DFT results

amorphous indium gallium zinc oxide with an atomic ratio of In:Ga:Zn = 1:1:2, In atom (bonded to 6 O; 3.71 Å from the defect) at interstitial H (charge -1; as H on metal; nearest metals Zn at 1.7 Å, Zn at 1.9 Å, In at 2.2 Å, Zn at 2.7 Å and Ga at 3.5 Å) / HSE06 on r²SCAN geometries (remark: such values missed their lab check, which had only other elements; a learned potential made the glass; usually not the lowest form at this charge) / quadrupole coupling C_Q of ¹¹⁵In 198 MHz
amorphous indium gallium zinc oxide with an atomic ratio of In:Ga:Zn = 4:2:3, In atom (neighbours O at 2.02, 2.13, 2.17, 2.26 and 2.31 Å; H at 1.92 Å; nearest metal Ga at 3.10 Å; 1.92 Å from the defect) at an O vacancy holding one H (charge +1; as H on metal; the missing O was bonded to 3 In and 1 Zn; nearest metals In at 2.1 Å, In at 2.3 Å, Zn at 2.3 Å, In at 2.4 Å and Zn at 3.2 Å) / LAK on r²SCAN geometries (remark: such values missed their lab check, which had only other elements; a learned potential made the glass) / quadrupole coupling C_Q of ¹¹⁵In 235 MHz / field-gradient asymmetry η 0.74
non-crystalline InGaZnO4 formed by cooling at 3 kelvin per picosecond, In atom (bonded to 6 O at 2.10 to 2.31 Å), quenched sample no. 8, free of defects / r²SCAN (remark: such values missed their lab check, which had only other elements; a learned potential made the glass) / quadrupole coupling C_Q of ¹¹⁵In -267 MHz / field-gradient asymmetry η 0.88
amorphous InGaO_x (In/Ga = 3/1), In atom (bonded to 6 O; 3.93 Å from the defect) at an O vacancy (charge 0; the missing O was bonded to 2 In and 1 Ga; nearest metals Ga at 1.6 Å, In at 2.0 Å, In at 2.2 Å, Ga at 3.0 Å and In at 3.5 Å) / r²SCAN (remark: such values missed their lab check, which had only other elements; a learned potential made the glass) / quadrupole coupling C_Q of ¹¹⁵In 277 MHz / field-gradient asymmetry η 0.65